Computed values

## gas-phase dissociative ionization e⁻ + Nb(NtBu)(NEt2)3 → Nb(NEt2)3⁺ (rearranged) + NtBu + 2 e⁻
r2SCAN-D4//ωB97X-D3(BJ) results
remark: not checked against measurements
0 K thermochemical threshold energy: 10.26 eV

## H transfer from adsorbed CHNH₂ to the Mo/Si-terminated tetragonal MoSi₂(110) surface to give CHNH* and H*
harmonic transition-state theory on rev-vdW-DF2 results
remark: this method missed its lab check on barriers
log10 kf(200 °C) in s⁻¹: 4.7
log10 kf(300 °C) in s⁻¹: 6.1
log10 kf(400 °C) in s⁻¹: 7.1
log10 of the reverse reaction rate per site in s⁻¹ at unit coverages and 300 °C: -1.0

## gas-phase reaction Rh(iPr-amd)(chd) → Rh(iPr-amd) + chd, chd: 1,3-cyclohexadiene, iPr-amd: N,N'-diisopropylacetamidinato
ωB97M(2)//PBE0-D3(BJ) results
remark: not checked against measurements; a ground state's spin is unsure
DH_298 (bond dissociation enthalpy): 347.0 kJ mol⁻¹

## near-interface Ga dangling bond backed by three N, SiO₂ on the polar faces of Al₀.₂₅Ga₀.₇₅N, 0.6 Å into the Al0.25Ga0.75N from interface 1, the metal face, (0001), of Al0.25Ga0.75N against SiO2, total charge 0, reaction: Ga• + HCl → Ga-Cl + H
r2SCAN+rVV10 results
remark: one path at one site in one model; the released atom ends up bonded, not free; an end point may not be fully relaxed; may include a change elsewhere in the stack; not checked against measurements
final-state energy on the reaction path, measured from the unreacted neutral dangling bond and isolated HCl: -0.51 eV
ΔE of reaction, isolated reactants to isolated products: 0.52 eV

## wurtzite aluminum nitride in P6₃mc, interstitial Cr
r2SCAN with HSE06 band edges results
remark: a lower state may be missing; less sure for a partly filled d or f shell; an unsure finite-size correction; the host's gap may be too narrow
(+3/+2) triple donor level above the valence band: 2.00 eV
(+3/+2) triple donor level below the conduction band: 3.60 eV
(+2/+1) double donor level above the valence band: 2.89 eV
(+2/+1) double donor level below the conduction band: 2.70 eV

## amorphous indium gallium oxide with an atomic In:Ga ratio of 1:2, O atom (bonded to 3 Ga; 2.92 Å from the defect) (the lower in coupling of 2 such) at an O vacancy holding two H (charge +2; as one H on metal and a hydroxyl; the missing O was bonded to 1 In and 2 Ga; nearest metals Ga at 1.8 Å, In at 2.1 Å, Ga at 2.2 Å, In at 3.3 Å and Ga at 3.6 Å)
r2SCAN results
remark: such values missed their lab check; a learned potential made the glass; the structure isn't a minimum in HSE06
¹⁷O quadrupolar coupling constant C_Q: 6.17 MHz
ηQ: 0.25

## paratellurite (tellurium dioxide), interstitial Si
DD-RSH-CAM results
remark: this charge state isn't settled
shortest Si–O bond length, q = +4: 1.60 angstrom
shortest Si–O bond length, q = +3: 1.60 angstrom
shortest Si–O bond length, q = +2: 1.60 angstrom
shortest Si–O bond length, q = +1: 1.60 angstrom

## organosilicate glass (SiCOH) with CH3/Si = 2/3 (Si₂₇C₁₈O₄₅H₅₄ model), reaction Si-CH3 + H2S → Si-SH + CH4 of one molecule with one Si-CH3 bond, scissile bond of 1.84 Å chosen to give a low-energy transition structure, attacked Si center bearing 3 O and 1 C, departing C bearing 3 H and 1 Si, angled 109°, 112° and 112° from that bond
transition-state theory on r2SCAN+rVV10 results
remark: not checked against measurements; the glass is a bond-switching model; no tunnelling or back reaction
log10 of the attempt frequency in s⁻¹ at 900 °C, including the zero-point energy factor: 11.9